Calculated properties

We ran PBEsol on HSE06 geometries on Co on Si's site in 3C-SiC (F-43m) (3C polytype, charge -2, spin 3/2, about Td symmetry, nucleus: C with 3 Si at 1.82 Å and 1 Co at 2.02 Å, 2.02 Å from the atom with the most spin, mean of 4 alike) and found that its ¹³C Fermi contact term a is -1.73 MHz, its b(¹³C) (where A∥ = a + 2b) is 2.87 MHz and its N↑ − N↓ in the atom's Voronoi cell is 0.101 electrons.
When Pt_C in diamond (carbon) (charge -2, spin 1, about C3v symmetry, nucleus: C with 4 C at 1.51 to 1.55 Å, 4.01 Å from the atom with the most spin, mean of 3 alike) is calculated with DD-PBE0 on HSE06 geometries (remark: the ground state is unsure), the ¹³C Fermi contact term a is 9.46 MHz, the b(¹³C) (where A∥ = a + 2b) is 0.83 MHz and the N↑ − N↓ in the atom's Voronoi cell is 0.014 electrons.
When the C_Ge-Va_Ge complex in germanium-I (at the measured lattice, charge -3, spin 1/2, about Cs symmetry, nucleus: C with 3 Ge at 1.99 to 2.00 Å, part of the defect and with the most spin) is calculated with DD-PBE0 on HSE06 geometries, the ¹³C Fermi contact term a is 57.7 MHz, the b(¹³C) (where A∥ = a + 2b) is 39.0 MHz and the N↑ − N↓ in the atom's Voronoi cell is 0.442 electrons.
We ran r2SCAN on HSE06 geometries on the C_O-Ge_Al complex in α-aluminum(III) oxide (charge 0, spin 1/2, about C1 symmetry, nucleus: C with 1 Ge at 1.83 Å and 3 Al at 1.91 to 2.03 Å, part of the defect and with the most spin) (remark: in a test radical the isotropic part was over 25% off the all-electron value) and found that its ¹³C Fermi contact term a is 99.7 MHz and its b(¹³C) (where A∥ = a + 2b) is 68.4 MHz.